We ran HISS on the Tc$_{Cd}$ defect in cubic CdTe (net spin 4 μB at charge +1 and 5 μB at charge 0) (remark: the spin is unsure; such values missed their lab check) and found that its photon energy of vertical emission on electron capture at charge +1, if radiative is 1.50 eV and its vertical excitation energy from the VBM to the defect level, initial charge state +1 is 0.35 eV.